| crystal | case | functional | remark | isotropic ¹³⁹La hyperfine coupling a [MHz] | axial ¹³⁹La hyperfine coupling b (A∥ = a + 2b) [MHz] |
|---|---|---|---|---|---|
| A-La2O3 | pair made of N at the O position and the O vacancy (N_O–V_O), charge 0, spin 1/2, on the O site with 6 La at a mean 2.73 Å and the O site with 4 La at a mean 2.39 Å, about Cs symmetry, nucleus: La with 6 O at 2.36 to 2.85 Å and 1 N at 2.41 Å, 5.49 Å from the atom with the most spin | PBEsol on HSE06 geometries | the isotropic part lacks core polarization | 13.9 | 0.16 |